## Al5P4Sb (space group Cm)
DFT-r2SCAN results
ΔEf: -0.6 eV/atom

## ZrTi2PdSi4 (space group Pm)
WC results
ΔEf: -0.7 eV/atom

## NaLiMg4In2Se8 (space group Pm)
PET-OMAD-S (machine-learned potential) results
ΔEf: -1.0 eV/atom

## HfTi3Pt6Ni6 (space group Fmm2)
DFT-r2SCAN results
ΔEf: -0.8 eV/atom